Ta3NbNi2 [Fmm2]
functional: r2SCAN meta-GGA
lowest optical phonon at the zone centre (negative if imaginary): 80.65 cm⁻¹

tetragonal BeCdPb2P4 [I-4]
functional: DFT (PBEsol)
lowest optical phonon at the zone centre (negative if imaginary): 57.12 cm⁻¹

monoclinic Ga2AlB3N2P4 [Cm], biaxial ε_∥ = +1.5%, (001) plane
functional: PET-OMAD-S (machine-learned potential)
lowest optical phonon at the zone centre (negative if imaginary): 100.7 cm⁻¹

monoclinic NbRh [P2/m]
functional: DFT (PBEsol)
lowest optical phonon at the zone centre (negative if imaginary): 81.09 cm⁻¹

cubic LaNiBi [F-43m], shear strain of +1.2% between the [001] and [110] directions
functional: HISS+SOC
lowest optical phonon at the zone centre (negative if imaginary): 109.2 cm⁻¹

NbTi5C6 [P-3m1], -1.5% uniaxial strain along [0001]
functional: r2SCAN meta-GGA
lowest optical phonon at the zone centre (negative if imaginary): 109.9 cm⁻¹

rhombohedral RaBaSe2 [R-3m]
functional: HSE06 hybrid DFT
lowest optical phonon at the zone centre (negative if imaginary): 61.05 cm⁻¹

monoclinic AlB3P3As [Pm]
functional: r2SCAN meta-GGA
lowest optical phonon at the zone centre (negative if imaginary): 110.4 cm⁻¹

TiRuAs [P-62m]
functional: HSE06 hybrid DFT
lowest optical phonon at the zone centre (negative if imaginary): -55.48 cm⁻¹

cubic TiMnRhGe [F-43m], biaxial ε_∥ = -1.6%, (001) plane
functional: HSE06 hybrid DFT
lowest optical phonon at the zone centre (negative if imaginary): 224.3 cm⁻¹

MgAs2O6 [P-31m], -2.4% uniaxial strain along [11-20], other dimensions held
functional: r2SCAN meta-GGA
lowest optical phonon at the zone centre (negative if imaginary): 197.0 cm⁻¹

rhombohedral Mg2HgZn2Se5 [R3m]
functional: r2SCAN meta-GGA
lowest optical phonon at the zone centre (negative if imaginary): 19.58 cm⁻¹
mean lattice thermal conductivity at 300 K: 2.676 W/(m K)
lattice thermal conductivity across the c axis at 300 K: 3.692 W/(m K)
mean lattice thermal conductivity at 300 K with a single isotope of each element: 2.774 W/(m K)

Ru2C [Pnnm]
functional: DFT (PBEsol)
lowest optical phonon at the zone centre (negative if imaginary): 109.9 cm⁻¹

Mg2Hf2GeO8 [C2]
functional: MACE-MPA-0+D3(BJ) (machine-learned potential)
lowest optical phonon at the zone centre (negative if imaginary): 95.10 cm⁻¹

rhombohedral KRhSe2 [R3m]
functional: DFT (PBEsol)
lowest optical phonon at the zone centre (negative if imaginary): 99.23 cm⁻¹

BaSe3 [P4/mbm]
functional: rev-vdW-DF2
lowest optical phonon at the zone centre (negative if imaginary): -82.85 cm⁻¹

orthorhombic Ca2C3 [Pnnm]
functional: r2SCAN meta-GGA
lowest optical phonon at the zone centre (negative if imaginary): 51.99 cm⁻¹
mean electronic relative permittivity: 5.592
long-wavelength refractive index (mean over directions): 2.365

tetragonal Y3PdCu2 [P4/mmm]
functional: HSE06 hybrid DFT
lowest optical phonon at the zone centre (negative if imaginary): 66.86 cm⁻¹

tetragonal WO3 [P-42_1m], biaxial ε_∥ = -1.5%, (100) plane
functional: r2SCAN meta-GGA
lowest optical phonon at the zone centre (negative if imaginary): 59.70 cm⁻¹

orthorhombic Mo4RhPt3 [Amm2]
functional: DFT (PBEsol)
lowest optical phonon at the zone centre (negative if imaginary): 103.9 cm⁻¹
electron-phonon coupling constant λ: 0.330
electrons' mean free path at 300 K: 8.292 nm

fluorite-type PtSn2 [Fm-3m]
functional: r2SCAN meta-GGA
lowest optical phonon at the zone centre (negative if imaginary): 128.2 cm⁻¹

LaYCo [Immm]
functional: HSE06 hybrid DFT
lowest optical phonon at the zone centre (negative if imaginary): 53.59 cm⁻¹

rhombohedral YMn2Zn [R3m]
functional: MACE-MPA-0 (machine-learned potential)
lowest optical phonon at the zone centre (negative if imaginary): 120.5 cm⁻¹

beta-ZrMo2O8, -0.8% strain applied along the [010] axis
functional: DFT (PBEsol)
lowest optical phonon at the zone centre (negative if imaginary): 61.90 cm⁻¹
mean electronic relative permittivity: 4.991
long-wavelength refractive index (mean over directions): 2.234